At the DFT (PBEsol) level, the Y-Ag-Ga compound Y2Ag2Ga (Cmmm) shows an enthalpy of formation of -0.4 eV/atom.

According to HSE06 hybrid DFT, TaNbMo4 (P-3m1) (remark: doubtful: it includes the strain energy of another functional's geometry) has an enthalpy of formation of -0.1 eV/atom.

According to r2SCAN meta-GGA, titanium gallium tantalum carbide (TiGaTa2C4) (P2/m) has an enthalpy of formation of -0.3 eV/atom.

According to MACE-MPA-0 (machine-learned potential), TiZrS3Se (Cm) (remark: doubtful: it includes the strain energy of another functional's geometry) has an enthalpy of formation of -1.3 eV/atom.

At the r2SCAN meta-GGA level, the Ti-Co-Cu compound Ti3Co2Cu (P-3m1) shows an enthalpy of formation of -0.3 eV/atom.

At the PET-OMat-S+D3(BJ) (machine-learned potential) level, BeZn3S4 (I-42m) shows an enthalpy of formation of -0.9 eV/atom.

At the r2SCAN+D3(BJ) level, LuYO3 (P2/m) (remark: doubtful: it includes the strain energy of another functional's geometry) shows an enthalpy of formation of -3.9 eV/atom.

At the HSE06 hybrid DFT level, the La-Sn compound La3Sn (Pm-3m) (remark: doubtful: it includes the strain energy of another functional's geometry) shows an enthalpy of formation of -0.5 eV/atom.

At the AM05 level, Al8NP7 (P-4m2) (remark: doubtful: it includes the strain energy of another functional's geometry) shows an enthalpy of formation of -0.5 eV/atom.

At the DFT (PBEsol) level, hafnium indium selenide (HfInSe2) (R-3m) shows an enthalpy of formation of -0.9 eV/atom.

At the r2SCAN meta-GGA level, MgZnSSe (Pmm2) shows an enthalpy of formation of -1.2 eV/atom.

According to r2SCAN meta-GGA, NaAlSe2S (Cm) has an enthalpy of formation of -0.8 eV/atom.

At the r2SCAN meta-GGA level, Ba4Pd4Te3Se (Imm2) shows an enthalpy of formation of -1.4 eV/atom.

According to rev-vdW-DF2, the Ta-Nb-Ru compound Ta2NbRu (Fm-3m) has an enthalpy of formation of -0.3 eV/atom.

According to LAK, ScZrAl4 (F-43m) has an enthalpy of formation of -0.6 eV/atom.

At the DFT-LDA level, copper indium aluminum telluride (CuIn4AlTe8) (P-42m) shows an enthalpy of formation of -0.3 eV/atom.

According to DFT-LDA, Sc3GeO (Pm-3m) has an enthalpy of formation of -1.8 eV/atom.

According to DFT-LDA, LuSc3N2O3 (Cm) (remark: doubtful: it includes the strain energy of another functional's geometry) has an enthalpy of formation of -3.0 eV/atom.

According to PBEsol+SOC, Cd3ZnSTe3 (P3m1) (remark: doubtful: it includes the strain energy of another functional's geometry) has an enthalpy of formation of -0.4 eV/atom.

According to OFR2, ZrAu2Ga (I4/mmm) has an enthalpy of formation of -0.5 eV/atom.

According to r2SCAN+SOC, barium zinc titanium selenide (BaZnTiSe4) (P4/nbm) has an enthalpy of formation of -1.5 eV/atom.

At the DFT-LDA level, Cd3SeTe2 (I-4m2) shows an enthalpy of formation of -0.3 eV/atom.

At the r2SCAN+D3(BJ) level, Ca2AsPS6 (R3) shows an enthalpy of formation of -1.2 eV/atom.

At the PET-OMAD-S (machine-learned potential) level, the Pd-Al-Sn compound Pd9AlSn2 (P-3m1) shows an enthalpy of formation of -0.6 eV/atom.